Calculated properties

1. Zr4GaC2 [Cmcm]: r²SCAN avg. imaginary dielectric constant from band-to-band transitions (800–2500 nm) 24.2, volume-normalized absorption cross-section of a small spherical particle in water, averaged over λ = 700–1350 nm 7.1 μm² per μm³, volume-normalized absorption cross-section of a small spherical particle in water, averaged over λ = 400–700 nm 13.5 μm² per μm³
2. SrRhAl4 [Pmma]: r²SCAN+rVV10 magnetic moment per atom 0.00 Bohr magnetons per atom
3. BeP2 (beryllium diphosphide) [I41/amd], (101) slab: r²SCAN+rVV10 electron work function 5.20 eV
4. Ag2CdSiS4 [Pc], temperature: 300: Boltzmann equation in the hybrid HSE06 orientation-averaged phonon thermal conductivity at 300 K calculated with the HSE06 hybrid functional 0.697 W m⁻¹ K⁻¹, LTC in the most thermally resistive direction at 300 K from the phonon Boltzmann equation at the HSE06 level 0.65 W m⁻¹ K⁻¹, κph anisotropy ratio (max/min, 300 K, HSE06-BTE) 1.15, mean frequency-normalised phonon linewidth at 300 K from HSE06 Boltzmann transport 5.58 %, relative coherence contribution to the lattice thermal conductivity at 300 K (BTE, HSE06) 19.71 %
5. Li2InAlTe4 [I-4]: G0W0@r²SCAN (with r²SCAN's spin-orbit coupling added) calculated direct bandgap Eg,dir (G0W0 with SOC) 2.97 eV, calculated difference between the direct and fundamental band gaps (G0W0+SOC) 0.06 eV
6. Sr2Pd2Cd [Immm]: r²SCAN mass per unit volume 6.53 g/cm3, energy relative to competing phases -6 meV per atom, cohesive energy per atom 3.18 eV atom⁻¹, electronic DOS g(EF) 0.45 per eV per atom
7. Ga4SnSb2Se [I-42m]: r²SCAN+rVV10 magnetic moment per atom 0.00 Bohr magnetons per atom
8. Sc6Mg2N [Fm-3m]: r²SCAN with the coupling to phonons Sommerfeld constant from r2SCAN with any spin-orbit coupling correction included 16.14 mJ/(mol K²)